First-principles data

At the MACE-MPA-0+D3(BJ) (machine-learned potential) level, Al2 As7 Ga5 In1 Sb1 (space group #6) shows a longitudinal speed of sound in a polycrystal of 4.625 km/s, a transverse speed of sound in a polycrystal of 2.425 km/s and an elastic Debye temperature of 279.2 K.
According to PBEsol, Ag1 Al1 Se2 Si1 Te2 (space group #5) has a longitudinal speed of sound in a polycrystal of 3.466 km/s, a transverse speed of sound in a polycrystal of 1.937 km/s and an elastic Debye temperature of 214.6 K.
At the PBEsol level, Be1 Se2 Te1 Zn2 (space group #8) shows a longitudinal speed of sound in a polycrystal of 4.455 km/s, a transverse speed of sound in a polycrystal of 2.447 km/s and an elastic Debye temperature of 288.7 K.
In experiments on MgAl2O4 (Fd-3m), the longitudinal speed of sound is 9700 m/s (spinel, average value), the transverse speed of sound is 5.504 km/s (spinel, single crystal, 298 K, Hill average from single-crystal elastic constants, ultrasonic pulse) and the Debye temperature is 862 K (300 K, from elastic constants). At the PBEsol level, MgAl2O4 spinel (space group #227) shows a longitudinal speed of sound in a polycrystal of 9.543 km/s, a transverse speed of sound in a polycrystal of 5.266 km/s and an elastic Debye temperature of 824.6 K.
According to PBEsol, Cr3Pd7 (space group C2/m) (remark: not the ground state) has a longitudinal speed of sound in a polycrystal of 5.184 km/s, a transverse speed of sound in a polycrystal of 2.729 km/s and an elastic Debye temperature of 376.0 K.
At the PBEsol level, cubic antiperovskite Sr3NSb shows a longitudinal speed of sound in a polycrystal of 4.655 km/s, a transverse speed of sound in a polycrystal of 2.912 km/s and an elastic Debye temperature of 317.6 K.
At the PBEsol level, Al1 Fe1 N2 V6 (space group #38) shows a longitudinal speed of sound in a polycrystal of 7.489 km/s, a transverse speed of sound in a polycrystal of 3.818 km/s and an elastic Debye temperature of 568.8 K.
According to SevenNet-0 (machine-learned potential), Cr1 H6 Rb3 (space group #225) has a longitudinal speed of sound in a polycrystal of 3.397 km/s, a transverse speed of sound in a polycrystal of 2.036 km/s and an elastic Debye temperature of 258.3 K.
According to PBEsol, Nb1 Rb3 S1 Se1 Te2 (space group #8) has a longitudinal speed of sound in a polycrystal of 2.213 km/s, a transverse speed of sound in a polycrystal of 1.044 km/s and an elastic Debye temperature of 104.1 K.
At the HSE06 level, Nb3 Ru12 Ta1 (space group #229) shows a longitudinal speed of sound in a polycrystal of 6.423 km/s, a transverse speed of sound in a polycrystal of 3.467 km/s and an elastic Debye temperature of 475.2 K.
According to GAM, Ca4 Po1 Te3 (space group #221) has a longitudinal speed of sound in a polycrystal of 3.625 km/s, a transverse speed of sound in a polycrystal of 2.131 km/s and an elastic Debye temperature of 214.7 K.
According to MACE-MPA-0 (machine-learned potential), C1 In2 Y6 (space group #225) has a longitudinal speed of sound in a polycrystal of 4.285 km/s, a transverse speed of sound in a polycrystal of 2.636 km/s and an elastic Debye temperature of 291.7 K.
According to PET-OMAD-S (machine-learned potential), cubic Ca3PCl3 has a longitudinal speed of sound in a polycrystal of 5.914 km/s, a transverse speed of sound in a polycrystal of 3.533 km/s and an elastic Debye temperature of 396.1 K.
At the PBEsol level, Fe6PdNi5 (space group Cmmm) shows a longitudinal speed of sound in a polycrystal of 6.140 km/s, a transverse speed of sound in a polycrystal of 3.314 km/s and an elastic Debye temperature of 492.2 K.
At the GAM level, In4AsPSb2 (space group I-4) shows a longitudinal speed of sound in a polycrystal of 3.690 km/s, a transverse speed of sound in a polycrystal of 2.155 km/s and an elastic Debye temperature of 221.4 K.
At the MACE-MPA-0 (machine-learned potential) level, inverse perovskite Ba3PbO shows a longitudinal speed of sound in a polycrystal of 3.145 km/s, a transverse speed of sound in a polycrystal of 1.804 km/s and an elastic Debye temperature of 184.4 K.
At the r2SCAN level, Fe3 In1 Pb2 (space group #65) shows a longitudinal speed of sound in a polycrystal of 3.629 km/s, a transverse speed of sound in a polycrystal of 2.030 km/s and an elastic Debye temperature of 248.0 K.
According to PBEsol, As1 Ba2 P1 Ru2 (space group #74) has a longitudinal speed of sound in a polycrystal of 3.208 km/s, a transverse speed of sound in a polycrystal of 1.863 km/s and an elastic Debye temperature of 205.3 K.
At the PBEsol level, Ac1 La1 Se3 Te1 Tl2 (space group #6) shows a longitudinal speed of sound in a polycrystal of 2.904 km/s, a transverse speed of sound in a polycrystal of 1.603 km/s and an elastic Debye temperature of 165.4 K.
According to PBEsol, Cd2 Mg2 Se1 Te3 (space group #5) has a longitudinal speed of sound in a polycrystal of 3.498 km/s, a transverse speed of sound in a polycrystal of 1.662 km/s and an elastic Debye temperature of 175.4 K.
At the PBEsol level, Au1 Cu1 Ni2 (space group #99) shows a longitudinal speed of sound in a polycrystal of 4.551 km/s, a transverse speed of sound in a polycrystal of 2.057 km/s and an elastic Debye temperature of 298.8 K.
At the PBEsol level, Co1 Cu2 Ni3 (space group #31) shows a longitudinal speed of sound in a polycrystal of 5.766 km/s, a transverse speed of sound in a polycrystal of 2.889 km/s and an elastic Debye temperature of 437.9 K.
At the PBEsol level, Co1 Hf1 Si2 Zr1 (space group #119) (remark: doubtful: it relaxed to a cell whose proportions differ from the given one's by over 8%) shows a longitudinal speed of sound in a polycrystal of 5.045 km/s, a transverse speed of sound in a polycrystal of 2.210 km/s and an elastic Debye temperature of 293.6 K.
At the PET-OMat-S (machine-learned potential) level, Al3 In1 P1 Sb3 (space group #6) shows a longitudinal speed of sound in a polycrystal of 4.499 km/s, a transverse speed of sound in a polycrystal of 2.517 km/s and an elastic Debye temperature of 271.1 K.
At the PBEsol level, Cd1 Cs1 F6 Ni1 Rb1 (space group #216) (remark: not the ground state) shows a longitudinal speed of sound in a polycrystal of 4.624 km/s, a transverse speed of sound in a polycrystal of 2.453 km/s and an elastic Debye temperature of 327.7 K.
According to PBEsol, Al4 As3 Ga1 P2 (space group #44) has a longitudinal speed of sound in a polycrystal of 6.172 km/s, a transverse speed of sound in a polycrystal of 3.481 km/s and an elastic Debye temperature of 412.4 K.
At the PET-OMat-S (machine-learned potential) level, Cu1 Ga1 Ir1 Pd1 (space group #216) shows a longitudinal speed of sound in a polycrystal of 4.618 km/s, a transverse speed of sound in a polycrystal of 2.206 km/s and an elastic Debye temperature of 307.6 K.
At the PBEsol level, Mn3Ni (space group I4/mmm) (remark: doubtful) shows a longitudinal speed of sound in a polycrystal of 6.563 km/s, a transverse speed of sound in a polycrystal of 3.959 km/s and an elastic Debye temperature of 594.4 K.
At the PBEsol level, Hg4 Mg6 S1 Se1 Te8 (space group #6) shows a longitudinal speed of sound in a polycrystal of 3.242 km/s, a transverse speed of sound in a polycrystal of 1.545 km/s and an elastic Debye temperature of 163.1 K.
At the PBEsol level, Fe3 Ni7 (space group #12) shows a longitudinal speed of sound in a polycrystal of 6.322 km/s, a transverse speed of sound in a polycrystal of 3.414 km/s and an elastic Debye temperature of 515.6 K.
According to HSE06, MoIr5RhGa (space group Pmmm) has a longitudinal speed of sound in a polycrystal of 5.684 km/s, a transverse speed of sound in a polycrystal of 3.243 km/s and an elastic Debye temperature of 444.8 K.
According to r2SCAN, Co1 Fe1 Ni3 Pt3 (space group #12) has a longitudinal speed of sound in a polycrystal of 5.062 km/s, a transverse speed of sound in a polycrystal of 2.721 km/s and an elastic Debye temperature of 386.0 K.